Formula	Symmetry	Case	Functional	Remark	Result
Au2 S4 Sn1 Sr1	I222, orthorhombic	(100) surface plane, slab thickness = 12.9 Å	vdW-DF2	doubtful: it includes the strain energy of another functional's geometry	specific surface energy 0.42 J/m2
Ag2S2O7	P-1	Au substituting for Ag (5-fold site), 1 in 8	hybrid DFT (HSE06)	-	calculated widest gap in the density of states around E_F 3.793 eV; calculated ε(lowest unoccupied) − ε(highest occupied) 3.793 eV
Ag1 Ni8 Y3	Cm, monoclinic	neutral missing Y atom (V_Y) (next to 1 Ag, 12 Ni and 3 Y), 36 atoms/cell	BEEF-vdW	-	near-Fermi-level density of states (DOS, window half-width ≈ 0.4 eV) 0.930 states/eV per atom
NiAg7Al8	Pm-3m	-	DFT (LDA)	-	calculated energy gap 0.00 eV
Al3 Ru2	I4/mmm, tetragonal	Cr-for-Ru substitution (Cr_Ru), substituted fraction x = 1/10	DFT-PBEsol	-	substitutional energy 1.58 eV
Fr2Se	-	(110) film, about 15 Å thick, with Rb for the outermost Fr	DFT-PBEsol	-	electron affinity χ 2.16 eV
C2 Hf1 W2	R-3m, rhombohedral	neutral antisite W on the Hf sublattice (W_Hf), 35-atom host supercell, chemical potentials taken from the elemental phases	MS2	doubtful: it includes the strain energy of another functional's geometry	defect formation enthalpy ΔH_f 2.85 eV
B1 Pt2 Rh1	Pmmn, orthorhombic	(100) surface plane, slab thickness = 8.3 Å	HSE12s	-	calculated energy gap 0.00 eV
Co1 Ga1 Mn2	F-43m, cubic	Cr-for-Ga substitution (Cr_Ga), substituted fraction x = 1/8	PBEsol+DMFT	-	largest screened d-shell local moment in the paramagnetic phase 3.379 μB; largest instantaneous d-electron local moment 3.575 μB
In1 Mg1 Pt1	F-43m, cubic	(110) surface plane, slab thickness = 11.1 Å	DFT (r2SCAN)	-	average nearest-neighbor distance 2.684 Å; separation of the film's two opposite outermost atomic planes 8.988 Å; shortest interatomic distance 2.646 Å
Ga2Al2B3P7	Cm	neutral Ga-on-Al antisite (site 1 of 2), 42-atom cell, from the pure elements	DFT (r2SCAN)	-	defect formation enthalpy ΔH_f 0.38 eV
Ti3TaSn2	P-3m1	-	DFT (r2SCAN)	-	near-Fermi-level density of states (DOS, window half-width ≈ 0.2 eV) 0.706 states/eV per atom
Ba3 Ni1 O4	R-3c, rhombohedral	-	PBEsol+DMFT	-	largest screened d-shell local moment in the paramagnetic phase 1.880 μB; largest instantaneous d-electron local moment 1.925 μB
Al2 Rh1 Ta1	P4/mmm, tetragonal	W-for-Ta substitution (W_Ta), substituted fraction x = 1/8	vdW-DF2	-	near-Fermi-level density of states (DOS, window half-width ≈ 0.4 eV) 0.371 states/eV per atom
B1 Cs1 H4	F-43m, cubic	(001) surface plane, slab thickness = 14.4 Å	HISS	-	ionization potential (IP) 7.83 eV
wolframite-type GaTaO4	-	Pt-for-Ga substitution (Pt_Ga), with 12.5% platinum	AK13	-	total spin magnetic moment of the cell 0.999 μB; maximum local spin moment 0.597 μB